First-principles data

DFT (r2SCAN) run on FeCo₂AlC (P4/mmm, tetragonal) finished: formation energy = -0.06 eV atom⁻¹
DFT (r2SCAN) run on LaRh₄Se₈ (R3̄m, rhombohedral) finished: formation energy = -0.78 eV atom⁻¹
r²SCAN+rVV10 run on K₂TlRhCl₆ (R3̄, rhombohedral) finished: formation energy = -1.52 eV atom⁻¹
DFT (r2SCAN) run on Ni8Ga2Si (C2/m) finished: formation energy = -0.28 eV atom⁻¹
DFT (r2SCAN) run on KRa4F10 (I4/m) finished: formation energy = -3.62 eV atom⁻¹
DFT (r2SCAN) run on CaVMnP2 (I-4m2) finished: formation energy = -0.95 eV atom⁻¹
DFT (r2SCAN) run on Y₂Pt₂Ga₃ (C2/m, monoclinic) finished: formation energy = -1.00 eV atom⁻¹
DFT (r2SCAN) run on Ni₂RhBi₄ (C2/m, monoclinic) finished: formation energy = -0.06 eV atom⁻¹
r²SCAN+U run on KMgFe(PO4)2 (P21/c) finished: formation energy = -2.56 eV atom⁻¹
DFT (r2SCAN) run on Y₃Ga₃Si (Imm2, orthorhombic) finished: formation energy = -0.79 eV atom⁻¹
DFT (r2SCAN) run on Ca₂Au₃Ga (Pmm2, orthorhombic) finished: formation energy = -0.75 eV atom⁻¹
DFT (r2SCAN) run on Y₃Mg₂Pd₂CuAl (Amm2, orthorhombic) finished: formation energy = -0.61 eV atom⁻¹
DFT (r2SCAN) run on Ti₅SiB₂ (I4/mcm, tetragonal) finished: formation energy = -0.68 eV atom⁻¹
DFT (r2SCAN) run on CaPd3Sb2 (C2/m) finished: formation energy = -0.71 eV atom⁻¹
DFT (r2SCAN) run on Zr₅Sb₃O (P6₃/mcm, hexagonal) finished: formation energy = -1.22 eV atom⁻¹
DFT (r2SCAN) run on HfNbIn₂ (P4/mmm, tetragonal) finished: formation energy = -0.17 eV atom⁻¹
DFT (r2SCAN) run on RhGaSb (F4̄3m, cubic) finished: formation energy = -0.44 eV atom⁻¹
r²SCAN+rVV10 run on AgInCr₄Te₈ (F4̄3m, cubic) finished: formation energy = -0.42 eV atom⁻¹
DFT (r2SCAN) run on K₂BiNpO₆ (Fm3̄m, cubic) finished: formation energy = -2.20 eV atom⁻¹
r²SCAN+rVV10 run on K₂NbBr₆ (I4/mmm, tetragonal) finished: formation energy = -1.48 eV atom⁻¹
DFT (r2SCAN) run on CoGaRhS4 (P4122) finished: formation energy = -0.62 eV atom⁻¹
r²SCAN+rVV10 run on CsPaSe₃ (Pm3̄m, cubic) finished: formation energy = -1.64 eV atom⁻¹
DFT (r2SCAN) run on Au4InSb (Cm) finished: formation energy = -0.06 eV atom⁻¹
DFT (r2SCAN) run on La₂MnVS₆ (P2₁/c, monoclinic) finished: formation energy = -1.79 eV atom⁻¹